Computed values

[optB88-vdW//rev-vdW-DF2] SiFCH3(a) → SiCH3(a) + F(a) on the Si-terminated (10-12) face of TaSi2 (remark: the same calculation in rev-vdW-DF2 missed its lab check; the surface itself rearranges): Ea from the adsorbed reactant = 0.25 eV
[r²SCAN with HSE06 band edges] 3C-SiC (space group F-43m), Sc on C's site (remark: a charge may not be stable; this method missed its lab check): highest stable charge q = 4 e
[r²SCAN-D4//PBE0-D3(BJ)] gas-phase reaction YCp3(NH2Me) → YCp3 + MeNH2 (remark: not checked against measurements): enthalpy of bond dissociation at 298 K = 83.1 kJ/mol
[PBEsol (partly with r²SCAN force constants) + T-matrix and Boltzmann transport] C (space group Fd-3m), V on C's site, charge -1, 2 unpaired electrons, no free-carrier scattering, 1e20 defects/cm³ (remark: the same calculation in r2SCAN missed its lab check on dopants that give free carriers; leaves out scattering by the defect's spin or reorientation; from a small supercell, whose images affect the defect strongly): thermal conductivity (lattice part, 200 K) = 909 W/(m K), thermal conductivity (lattice part, 400 K) = 475 W/(m K), thermal conductivity (lattice part, 600 K) = 407 W/(m K)